First-principles data

Task: estimate the r2SCAN result for LuScTa2O8 (P2).
Answer: bulk modulus K 168 GPa

Task: estimate the RPBE result for the (2 0 1) HfTi3N4 surface (Cmmm) (remark: on (201), N next to Hf, H to Hf and N).
Answer: E_a(NH3(g) dissociative adsorption, RPBE) 0.23 eV, dissociation barrier of adsorbed NH3 (RPBE) 0.80 eV and E_TS for NH3 dissociation in RPBE 0.226 eV